First-principles data

Crystal	Symmetry	Case	Functional	Remark	Result
Cl migration along the fcc Cu Σ11 (332)[1-10] symmetric tilt GB	-	-	DFT-r2SCAN	this method missed its lab check	activation energy for diffusion along [1-10] (including any defect formation energy) 0.87 eV; activation energy for diffusion along [11-3] (including any defect formation energy) 1.50 eV; activation energy difference relative to bulk diffusion, along the easiest direction -0.57 eV; lowest grain-boundary diffusion activation energy relative to bulk, including the segregation energy -1.53 eV
pristine (110) facet of Ta	-	ordered monolayer of the thiol C11H24S (R-SH → RS* + ½ H2, R = undecyl), 3.72 × 10¹⁴ molecules/cm², 2 per cell	rev-vdW-DF2	-	number of gauche dihedrals in the tail chains 0 per cell; average number of bonds formed with the substrate 4 per molecule; average S–Ta bond length (molecule–surface) 2.58 Å
Si<sub>0.5</sub>Ge<sub>0.5</sub>(100) surface whose Si–Ge dimers bear OH on the Si end and H on the Ge end, on alternate sides of the row	-	etch step (*GeH)(*Si)2Si(OH) + HF(g) → (*Si)2SiF(OH) + *GeH2 (HF breaking the Si-Ge dimer bond), initial-state d(Si–O) = 1.66 Å, d(Si–Si) = 2.35, 2.37 Å, d(Si–Ge) = 2.47 Å, 1.22 nm² surface cell	rev-vdW-DF2//r²SCAN+rVV10	r2SCAN+rVV10 missed its lab check on barriers; one random arrangement of the alloy	activation energy E<sub>a</sub>, referenced to the adsorbed state 1.49 eV; transition state energy with respect to the separated reactants 0.85 eV; E<sub>b</sub>,rev 2.24 eV
diamond-cubic Ge	Fd-3m	Li-Ga pair (Li<sub>i</sub>–Ga<sub>Ge</sub>), at the measured lattice, charge 0, atom: Ge with 3 Ge at 2.44 to 2.48 Å, 1 Ga at 2.47 Å and 1 Li at 2.78 Å, 2.5 Å from the defect	HSE06 ΔSCF on r²SCAN geometries	such values missed their lab check; one k-point can split like atoms by about 0.3 eV	Ge 2p core-level shift (CLS) referenced to the ideal bulk crystal -0.22 eV